{"formula": "AlN(0001) surface with NH2 on 75 % of the outermost Al atoms and NH3 on the remaining 25 %", "case": "recoil ejection of NH3 from the surface, whole NH3 group kicked along the outward surface normal, 1 N–Al bond to the surface, group's N atom 0.61 Å below the topmost atom, 1.00 nm² cell, 0 K", "xc": "r2SCAN molecular dynamics", "remark": "not checked against measurements", "estimated outward translational kinetic energy of emitted NH3 far from the surface, given a recoil of 2.762 eV [eV]": 0.16, "estimated outward translational kinetic energy of emitted NH3 far from the surface, given a recoil of 2.924 eV [eV]": 0.23, "estimated outward translational kinetic energy of emitted NH3 far from the surface, given a recoil of 3.74 eV [eV]": 1.08}